When the second transition state in the aqueous cleavage of the Si-N bond of Si(OSiH3)(NH2)2-NHSiH3 (a cluster model of silicon oxynitride) by HF with HCl (3 further explicit waters, etchant at 1 mol/L, its parts already together, associative path; at this point: Si-O forms) is calculated with ωB97M-V/SMD//B3LYP-D4, the WBI of the Si–N bond to the leaving group is 0.73, the central Si atomic charge (IAO) is 1.84 e, the IAO partial charge of the leaving nitrogen atom is -1.20 e and the Wiberg bond index (WBI) for the incipient Si–O bond is 0.09.

We ran r²SCAN+rVV10 on a 6-atom cobalt nucleus on the surface of monolayer MoTe2 (remark: this method missed its lab check; reactions weren't searched for, so a lower one may exist) and found that its energy of the surface-bond-breaking configuration relative to the lowest-energy intact configuration is -6.27 eV.

We ran PBEsol on Br atom adsorption on the (0001) surface of Ru [P63/mmc] (unreconstructed, with the A step (close-packed, with a square microfacet), on the vicinal (01-19) surface with terraces 10.5 Å wide on average, between A and B steps in turn, one Br per 8.1 Å of step, with Br at the step, bonded to 2 Ru of the step's edge and 2 Ru of the step's foot) and found that its vertical position with respect to the bulk-terminated step edge (positive upward) is 0.40 angstrom, its lateral offset from the unrelaxed step edge toward the lower terrace is 1.92 angstrom and its closest Br-Ru contact is 2.54 angstrom.

We ran rev-vdW-DF2 on r²SCAN+rVV10 geometries on one triplet O2 molecule in amorphous CaMgSi2O6 (remark: not checked against measurements; a learned potential made the glass; the search can miss sites where the gas takes an electron or reacts) and found that its solution energy E_sol at the lowest-energy site (gas-phase reference, negative = bound, median over 5 simulation cells) is 0.42 eV.

We ran ωB97X-D3(BJ) on gaseous NbCl4(NEtMe)⁺ (doublet, cation of: tetrachloro(ethylmethylamido)niobium) (remark: the ion is at best metastable) and found that its Hirshfeld charge on Nb is 0.79 e, its minimum Hirshfeld charge on a single Cl atom is -0.10 e, its max. Hirshfeld charge on one Cl atom is -0.02 e, its Hirshfeld group charge of the methylethylamido (NMeEt) ligand is 0.45 e, its spin population (Hirshfeld) of the niobium atom is -0.02 and its minimum stockholder (Hirshfeld) spin population at an individual Cl atom is 0.00.

We ran PBEsol on rescaled r²SCAN geometries on the Cu-S complex (substitutional Cu and off-center substitutional S on two Al sites) in Al [Fm-3m] (108-site supercell, 2.34 Å apart, on lattice sites 2.82 Å apart, sharing no host neighbours, S beside 4 Al) (remark: the same calculation in r2SCAN missed its lab check on indium's pairs in Cu and Ag; may include binding to the vacancy beside S; may not be converged with the k-mesh) and found that its binding energy Eb (positive values indicate an attractive interaction) is 0.088 eV.

When gaseous Se(OH)(OiPr) (name: hydroxo(isopropoxo)selenium) is calculated with binary-encounter-Bethe (BEB) theory on G0W0 levels//ωB97X-D3(BJ) (remark: not checked against measurements), the total ionisation cross section σ_ion for 10 eV electrons is 0.247 Å², the total ionisation cross section σ_ion for 12 eV electrons is 0.783 Å², the total ionisation cross section σ_ion for 15 eV electrons is 2.30 Å², the total ionisation cross section σ_ion for 20 eV electrons is 5.81 Å², the total ionisation cross section σ_ion for 30 eV electrons is 11.0 Å² and the total ionisation cross section σ_ion for 50 eV electrons is 15.4 Å².

We ran DD-RSH-CAM on a Be_Mg center in CdMg3Te4 [P-43m] (an ordered alloy) (remark: spin-orbit coupling matters here, and is left out; a charge may not be stable) and found that its charge-state transition level (0/2+) referenced to the VBM is 0.21 eV and its charge-state transition level (0/2+) under the CBM is 3.14 eV.

We ran LAK on r²SCAN geometries on an O atom (bonded to 3 In and 1 Zn at 2.12 to 2.41 Å) in amorphous indium gallium zinc oxide with an atomic ratio of In:Ga:Zn = 1:3:6 (defect-free, quenched sample 6) (remark: such values missed their lab check; a learned potential made the glass; the sign means little, as η is near 1) and found that its ¹⁷O QCC (C_Q) is 3.75 MHz.

We ran r2SCAN on a vacancy of O next to interstitial H in HfO2 [Pca21] (charge -3, at a 3-fold site of O, C1 symmetry, local vibrational mode: the 3rd highest of 3) (remark: the structure may be metastable in r2SCAN) and found that its kinetic energy distribution (KED) fraction for the H atom in the defect is 0.85, its fraction of the mode's kinetic energy on one O atom 2.23 Å from the defect H atom is 0.04 and its fraction of the mode's kinetic energy on one O atom 2.12 Å from the defect H atom is 0.03.

We ran r²SCAN-D4//ωB97X-D3(BJ) on the gas-phase ligand exchange Hf(N(CH3)2)3Cp + SiH2Cl2 → Hf(N(CH3)2)2CpCl + SiH2ClN(CH3)2 (remark: not checked against measurements) and found that its enthalpy barrier at 298 K with respect to the free reactants on the singlet potential energy surface is 6.3 kJ/mol.

We ran HSE06 on an O vacancy with added F near the interface of HfO2/SiO2 on Si(001) (0.1 Å into the amorphous SiO2 from interface 1, the upper (001) face of Si against SiO2) (remark: one site in one model; this method missed its lab check) and found that its a_iso (29Si, atom with the most spin, q = 0) is -397.3 MHz.

We ran transition-state theory on rev-vdW-DF2 with r²SCAN+rVV10's prefactor on a lone Zr adatom on TiN(111) with a complete NH adlayer where the next N atoms would sit (remark: the same calculation in r2SCAN+rVV10 missed its lab check on barriers; the adatom is metastable, as it's lower once it enters or rearranges the surface; it has partly or wholly broken a bond of the surface; an idealized termination) and found that its k_hop per path along the easiest direction (T = 25 °C) is 5.4e-10 s⁻¹, its k_hop per path along the easiest direction (T = 100 °C) is 1.5e-05 s⁻¹, its k_hop per path along the easiest direction (T = 250 °C) is 1.7 s⁻¹ and its k_hop per path along the easiest direction (T = 400 °C) is 1100 s⁻¹.

When thermal ALD of Co on Co(0001) from Co(tmeda)Cl2, then Al(CH3)3 (doses: 10 Pa for 2 s then 100 Pa for 10 s, with 5 s purges, tmeda: tetramethylethylenediamine) is calculated with a mean-field microkinetic model on RPBE//rev-vdW-DF2 (worse than guessing on published processes) (remark: this model missed its lab check; the model has no sink for the precursor's carbon, so any that stays limits growth; saturation is unsure, as dense layers rebuild the surface; growth, off the film's composition, with solid C favoured; the co-reactant alone keeps depositing its own metal), the net Co growth per cycle at 400 °C is 0.33 atoms/nm².

When oxidation of SiF3-H at its Si-H bond by H2O2 with F⁻ ions in aqueous solution (3 further explicit waters, etchant at 1 mol/L, its parts already together, multistep oxidation) is calculated with DLPNO-CCSD(T)/CBS//B3LYP-D4 plus ωB97M-V/SMD solvation (remark: this method missed its lab check), the Gibbs free energy of association of the separated reactants into the reactant complex at 25 °C is 23.7 kJ/mol, the G(first intermediate, adduct) − G(separated reactants) at 25 °C is 20.7 kJ/mol, the Gibbs free energy ΔG at 25 °C of the second transition state, in which the Si–O bond forms and hydrogen is transferred, referenced to infinitely separated reactants is 37.8 kJ/mol, the ΔG of the second intermediate vs. separated reactants (adduct, 25 °C) is 12.4 kJ/mol, the TS3 free energy vs. free reactants (Si-O bond rupture, 25 °C) is 14.1 kJ/mol and the G_rel of the 3rd intermediate (adduct, T = 25 °C, zero at isolated reactants) is 4.5 kJ/mol.

We ran HSE06 on r²SCAN geometries on an O atom (bonded to 2 In and 2 Zn; 3.61 Å from the defect) at interstitial H (charge -1; as a hydroxyl; nearest metals Zn at 2.6 Å, Zn at 2.6 Å, In at 2.6 Å, In at 2.8 Å and In at 2.8 Å) in amorphous In-Ga-Zn oxide (In:Ga:Zn = 2:1:3) (remark: such values missed their lab check; a learned potential made the glass; it may ionize in a larger cell; metals trap two of the electrons, and in HSE06 such forms are almost never as stable as charge +1; includes a lasting rearrangement of the glass) and found that its ¹⁷O QCC (C_Q) is -3.03 MHz.